| compound | system | functional | remark | result |
|---|---|---|---|---|
| amorphous In-Ga-Zn oxide (In:Ga:Zn = 2:1:1) | 18 O atoms (those within 4 Å of the defect) at an O vacancy with one H 3.1 Å away (charge -1; as H on metal; the missing O was bonded to 1 Ga and 2 Zn; the metals nearest to the vacant site are Zn at 1.6 Å, Ga at 1.6 Å, Zn at 2.2 Å, Zn at 2.6 Å and In at 3.3 Å) | DFT-r2SCAN | not checked against measurements; a learned potential made the glass; the structure isn't a minimum in HSE06; it may ionize in a larger cell; metals trap two of the electrons, and in HSE06 such forms are almost never as stable as charge +1; without the cell's charged background, about 0.2 eV higher per unit of positive charge | initial-state contribution to the mean oxygen 1s binding-energy shift from the same atoms in the absence of the defect -0.11 eV |
| aqueous-phase reaction between H2O and Mo(O)2(OH)(NHMo(O)2(OH)) producing Mo(O)2(OH)(NH2) and Mo(O)2(OH)2 | pure water as a continuum only, non-dissociated solutes at 1 mol/L | r2SCAN-D4/SMD//B3LYP-D4 | checked against only a few measurements | ΔG of reaction (25 °C) -68.0 kJ/mol |
| gaseous GeHMe2Cl | name: chlorodimethylgermane | binary-encounter-Bethe (BEB) theory on G0W0 levels//ωB97X-D3(BJ) | not checked against measurements | ionization rate constant Kiz for Maxwellian electrons at Te = 2 eV 2.6e-16 m³/s; ionization rate constant Kiz for Maxwellian electrons at Te = 3 eV 2.5e-15 m³/s; ionization rate constant Kiz for Maxwellian electrons at Te = 5 eV 1.8e-14 m³/s; ionization rate constant Kiz for Maxwellian electrons at Te = 10 eV 9.7e-14 m³/s |
| initially clean Cu(111) with 9.1 F atoms added per nm² | recoil ejection of Cu from the surface, θ = 0° kick along the outward normal to Cu, 5.908 eV, anchored by 9 Cu-Cu and 2 Cu-F bonds, 1.33 Å below the highest atom, 0.66 nm² cell, 0 K, single trajectory | r2SCAN molecular dynamics | may be off, as the trajectory didn't conserve energy well | highest force resisting the escape of Cu from the surface 2.00 eV/Å; height gained by the copper atom at the force maximum 0.75 Å; ejection angle from the surface normal as the Cu clears the surface 12 °; kinetic energy of Cu parallel to the surface at the moment of escape 0.03 eV; slab kinetic energy at the moment of Cu escape 0.56 eV; maximum substrate atom displacement at the moment of Cu escape 0.46 Å |
| the gas-phase dissociative ionization e⁻ + ScCl2(NiPr2) → ScCl2⁺ + NiPr2 + 2 e⁻ | - | r2SCAN-D4//ωB97X-D3(BJ) | not checked against measurements | thermochemical threshold at 0 K 10.86 eV |
| In-Ga-Zn oxide (amorphous, 5:1:3 metal atomic ratio) | In atom (bonded to 5 O at 2.11 to 2.23 Å), non-defective cell, melt-quench realization 6 | r2SCAN with semicore states | such values missed their lab check, which had only other elements; a learned potential made the glass; the sign means little, as η is near 1 | ¹¹⁵In NMR quadrupolar coupling parameter C_Q 189 MHz |
| glassy Al2SiO5 | reaction Al-O + HBr → Al-Br + H-O of one molecule with one Al-O bond, one typical bond, r = 1.81 Å, θ(Al–O–Al) = 110°/115° to it, nearest neighbors of attacked Al: 4 O, of leaving O: 3 Al | r2SCAN+rVV10 | barely checked against measurements; a learned potential made the glass; other bonds change too; probably about 0.2 eV too low, to judge by coupled cluster on molecules; the search is unsure in glasses with a metal; the attacked bond doesn't fully break | energy of the transition state with respect to the separated reactants (free molecule and glass) 3.02 eV; reaction barrier measured from the molecule's most stable state beside the bond 1.18 eV |
| solid Nb2Sr(dmae)2(C2H6O)2(OEt)10 (C2H6O has SMILES CCO) | molecular crystal, space group Pbcn, 4 formula units per primitive cell, an ordered model of a disordered crystal | rev-vdW-DF2 | - | volumetric mass density 1.410 g cm⁻³; lattice constant along the shortest cell axis 14.543 Å; second-smallest lattice parameter, median(a, b, c) 16.401 Å; longest cell axis length 19.603 Å |
| gallium arsenide (GaAs) | titanium incorporated on the gallium sublattice (Ti_Ga), charge -1, spin 1, about Td symmetry, nucleus: As with 4 Ga at 2.44 to 2.45 Å, 6.21 Å from the atom with the most spin, mean of 12 alike | DD-PBE0 on HSE06 geometries | the isotropic part lacks core polarization | ⁷⁵As isotropic hyperfine coupling constant a_iso 3.19 MHz; b(⁷⁵As) (anisotropic hf term, A∥ = a + 2b) 0.27 MHz |
| In-Ga-Zn oxide (amorphous, 1:4:1 metal atomic ratio) | In atom (with a share of the trapped electrons; neighbours O at 2.12, 2.20, 2.34 and 2.50 Å; nearest metal Ga at 2.67 Å; 1.83 Å from the defect) at an O vacancy holding one H (charge -1; as H on metal; the missing O was bonded to 1 In, 1 Ga and 1 Zn; nearest metals Ga at 1.5 Å, In at 1.8 Å, Zn at 2.3 Å, In at 3.4 Å and Ga at 3.6 Å) | DFT-r2SCAN | a learned potential made the glass; metals trap two of the electrons, and in HSE06 such forms are almost never as stable as charge +1 | increase in s-electron count within the atomic sphere relative to the same atom without the defect 0.16 |
| monoclinic zirconia | vacancy–niobium complex (V_O–Nb_Zr), charge 0, spin 1/2, on the O site with 4 Zr at a mean 2.21 Å, about C1 symmetry, nucleus: O with 1 Nb at 2.04 Å and 2 Zr at 2.07 to 2.14 Å, 2.04 Å from the atom with the most spin | DFT-HSE06 | the sign means little, as η is near 1 | eQV_zz/h at the ¹⁷O nucleus -1.49 MHz; nuclear quadrupole coupling asymmetry η 0.92 |
| 3-layer stack of α-In2Se3-type Ga2Se3 (fourfold side up) in AcBbA BaCcB CbAaC stacking | bottom-up stacking notation, uppercase anions | DFT (LDA) | not checked against measurements; rough, as the gap is nearly or fully closed | VBM energy with the top-side vacuum level set to zero -3.997 eV; energy of the conduction band bottom with the top-side vacuum level set to zero -4.017 eV |